Calculated properties

Al₂In₃Hf₃ (P6̄2m, No. 189) | DFT (r2SCAN) | 3p-projected electron count per Al site in the occupied bands 2.2 | mean energy of the filled aluminum 3p states measured from the Fermi level -3.44 eV
PdCaSi₃ (I4mm, No. 107) | DFT (r2SCAN) | 4d-projected electron count per Pd site in the occupied bands 9.3 | mean energy of the filled palladium 4d states measured from the Fermi level -4.54 eV | 3p-projected electron count per Si site in the occupied bands 2.9 | mean energy of the filled silicon 3p states measured from the Fermi level -3.99 eV
Pd₃CoO₆ (Cmmm, No. 65) | r2SCAN+U | 3d-projected electron count per Co site in the occupied bands 7.2 | VBM-referenced center of mass of the occupied Co 3d partial DOS -3.26 eV | 4d-projected electron count per Pd site in the occupied bands 8.1 | VBM-referenced center of mass of the occupied Pd 4d partial DOS -3.80 eV | 2p-projected electron count per O site in the occupied bands 4.9 | VBM-referenced center of mass of the occupied O 2p partial DOS -4.27 eV
Ni₈BaAs₄ (I4/m, No. 87) | DFT (r2SCAN) | 4p-projected electron count per As site in the occupied bands 4.0 | mean energy of the filled arsenic 4p states measured from the Fermi level -4.74 eV
InCu₂Tm (Fm3̄m, No. 225) | DFT (r2SCAN) | 5p-projected electron count per In site in the occupied bands 2.7 | mean energy of the filled indium 5p states measured from the Fermi level -2.75 eV
IrSe2F (R3m) | r2SCAN+rVV10 | 5d-projected electron count per Ir site in the occupied bands 7.7 | VBM-referenced center of mass of the occupied Ir 5d partial DOS -2.67 eV | 4p-projected electron count per Se site in the occupied bands 3.8 | VBM-referenced center of mass of the occupied Se 4p partial DOS -3.60 eV | 2p-projected electron count per F site in the occupied bands 5.4 | VBM-referenced center of mass of the occupied F 2p partial DOS -5.19 eV
HfZrSi (Ima2) | DFT (r2SCAN) | 5d-projected electron count per Hf site in the occupied bands 3.1 | mean energy of the filled hafnium 5d states measured from the Fermi level -1.58 eV | 4d-projected electron count per Zr site in the occupied bands 3.1 | mean energy of the filled zirconium 4d states measured from the Fermi level -1.55 eV | 3p-projected electron count per Si site in the occupied bands 3.0 | mean energy of the filled silicon 3p states measured from the Fermi level -3.08 eV
Cs2VOF5 (I4mm) | DFT (r2SCAN) | 5p-projected electron count per Cs site in the occupied bands 6.0 | VBM-referenced center of mass of the occupied Cs 5p partial DOS -4.50 eV | 3d-projected electron count per V site in the occupied bands 2.7 | VBM-referenced center of mass of the occupied V 3d partial DOS -2.98 eV | 2p-projected electron count per O site in the occupied bands 4.6 | VBM-referenced center of mass of the occupied O 2p partial DOS -1.06 eV